Calculated properties

According to SCAN, Sr2LaFe3O9 (P-3m1) (remark: doubtful: it includes the strain energy of another functional's geometry) has a ΔH_f of -2.53 eV/atom. At the r2SCAN meta-GGA level, Pb4SrSeS4 (#44) shows a ΔH_f of -1.03 eV/atom. At the GGA-PBEsol level, the (001) surface of TiSe2 (Fd-3m) (10.0 Å film) shows a work function φ of 5.44 eV. At the HSE06 hybrid DFT level, a B_N center in InHf2N (#166) (substituted fraction x = 1/7) (remark: doubtful) shows an energy of substitution of 1.15 eV. According to HSE06 hybrid DFT, a Tl2MgSiSe4(100) slab (#121) (7.9-Å-thick slab) has a computed smallest valence-to-conduction band gap at the same k-point of 1.823 eV. According to r2SCAN meta-GGA, a V_Ru^{0} center in Ga2InRuSc4 (#166) (32-atom simulation cell) has a D(E) averaged from about 0.4 eV below to about 0.4 eV above E_F of 0.433 states/eV per atom. At the HSE06 hybrid DFT level, an Al2CuNi2(11-20) slab (#160) (6.7-Å-thick slab) shows a computed bandgap energy of 0.00 eV. At the r2SCAN meta-GGA level, a hexagonal Ta2N(11-20) slab (#162) (10.5-Å-thick slab) shows a D(E) averaged from about 0.2 eV below to about 0.2 eV above E_F of 0.538 states/eV per atom.